KRb3Sr4Bi4 [I4mm] / DFT-HSE06 / formation energy: -0.79 eV per atom